Task: estimate the DFT-r2SCAN result for Ca$_2$ZnGe (No. 11).
Answer: average energy of a set of vacancies 1.52 eV

Q: What does DFT-r2SCAN give for Fe$_5$Ge$_2$ (No. 166)?
A: The average energy of a set of vacancies is 0.04 eV.

Q: What does DFT-r2SCAN give for CoNiSi$_4$ (No. 227)?
A: The average energy of a set of vacancies is 1.88 eV.

Task: estimate the DFT-r2SCAN result for Mn3Fe9Co (P1).
Answer: average energy of a set of vacancies 1.57 eV